Compound & Space group & System & Method & Remark & Substitution energy E$_{sub}$ [eV] \\
\hline
rhombohedral In$_{3}$Al$_{2}$PSb$_{4}$ & #160 & germanium incorporated on the antimony sublattice ($\mathrm{Ge_{Sb}}$) (site 2 of 4), 1 in 16 & MACE-MPA-0 (machine-learned potential) & - & 0.38 \\
rhombohedral Sc$_{3}$InS$_{6}$ & #146 & arsenic incorporated on the sulfur sublattice ($\mathrm{As_{S}}$) (site 2 of 2), 1 in 24 & r²SCAN & - & 2.67 \\
L12 Ni$_{3}$Sn & #221 & rhodium incorporated on the tin sublattice ($\mathrm{Rh_{Sn}}$), 1 in 8 & SCAN+rVV10 & - & 1.69 \\
orthorhombic Sr$_{5}$Pt$_{2}$Sn & #69 & silver incorporated on the platinum sublattice ($\mathrm{Ag_{Pt}}$), 1 in 8 & r²SCAN & - & 1.64 \\
stannite Cu$_{2}$ZnGeTe$_{4}$ & - & zirconium incorporated on the zinc sublattice ($\mathrm{Zr_{Zn}}$), 1 in 4 & r²SCAN & - & 0.01 \\
tetragonal KNaLaNbO$_{5}$ & #129 & ruthenium incorporated on the niobium sublattice ($\mathrm{Ru_{Nb}}$), 1 in 4 & optPBE-vdW & doubtful: it includes the strain energy of another functional's geometry & 7.37 \\
L10 VIr & P4/mmm & Mo substituting for V, 1 in 16 & r²SCAN & - & 0.54 \\
tetragonal BZO (BaZrO$_{3}$) & #140 & yttrium incorporated on the barium sublattice ($\mathrm{Y_{Ba}}$), 1 in 8 & HSE & - & 1.70 \\
Nb3WSeTe7 & Cm & Ta substituting for Nb (site 2 of 3), 1 in 9 & HSE & doubtful: it includes the strain energy of another functional's geometry & 0.31 \\
orthorhombic TaPt & #51 & iron incorporated on the platinum sublattice ($\mathrm{Fe_{Pt}}$), 1 in 16 & SevenNet-0 (machine-learned potential) & - & 1.31 \\
trigonal LuPdAs & #157 & gold incorporated on the palladium sublattice ($\mathrm{Au_{Pd}}$), 1 in 9 & AM05 & doubtful: it includes the strain energy of another functional's geometry & 1.07 \\
In5AlSb6 & P3m1 & S substituting for Sb (site 4 of 6), 1 in 18 & HSE & doubtful: it includes the strain energy of another functional's geometry & 0.59 \\
tetragonal Mn$_{2}$CoAl & #99 & iron incorporated on the cobalt sublattice ($\mathrm{Fe_{Co}}$), 1 in 8 & GGA-PBEsol & doubtful & 0.40 \\
tetragonal Co$_{5}$Sn$_{7}$ & #107 & ruthenium incorporated on the cobalt sublattice ($\mathrm{Ru_{Co}}$) (9-fold site), 1 in 15 & r2SCAN+rVV10 & - & -0.19 \\
CsCl-type rhodium aluminide & - & germanium incorporated on the rhodium sublattice ($\mathrm{Ge_{Rh}}$), 1 in 32 & GGA-PBEsol & doubtful & 3.48 \\
normal spinel magnesium aluminum oxide & - & platinum incorporated on the magnesium sublattice ($\mathrm{Pt_{Mg}}$), 1 in 8 & AM05 & doubtful: it includes the strain energy of another functional's geometry & 8.63 \\
orthorhombic CdSiN$_{2}$ & #33 & oxygen incorporated on the nitrogen sublattice ($\mathrm{O_{N}}$) (site 2 of 2), 1 in 16 & r2SCAN+rVV10 & - & -1.23 \\
CrB-type scandium monosilicide & #63 & hafnium incorporated on the scandium sublattice ($\mathrm{Hf_{Sc}}$), 1 in 14 & GGA-PBEsol & - & 0.08 \\
trigonal TaSi$_{4}$C$_{5}$ & #156 & antimony incorporated on the tantalum sublattice ($\mathrm{Sb_{Ta}}$), 1 in 4 & r2SCAN-L & doubtful: it includes the strain energy of another functional's geometry & 3.23 \\
In2Ga3PAs4 & Cm & Al substituting for In (next to 3 As and 1 P), 1 in 6 & r²SCAN & - & -0.58 \\
Ni8P & I4/mmm & Pt substituting for Ni (next to 11 Ni and 1 P), 1 in 24 & r2SCAN+rVV10 & doubtful: it includes the strain energy of another functional's geometry & -0.12 \\
Cd3Se2Te & P31m & Sb substituting for Cd (next to 4 Se), 1 in 18 & MACE-MPA-0+D3(BJ) (machine-learned potential) & - & 1.93 \\
orthorhombic Au$_{7}$ZnIn$_{2}$Sb$_{2}$ & #69 & copper incorporated on the gold sublattice ($\mathrm{Cu_{Au}}$) (6-fold site), 1 in 14 & r2SCAN+rVV10 & - & 0.53 \\
rhombohedral Ni$_{3}$Cu$_{3}$Al$_{2}$ & #160 & platinum incorporated on the copper sublattice ($\mathrm{Pt_{Cu}}$) (next to 4 Al, 1 Cu and 3 Ni), 1 in 12 & r2SCAN+SOC & doubtful: it includes the strain energy of another functional's geometry & -0.87 \\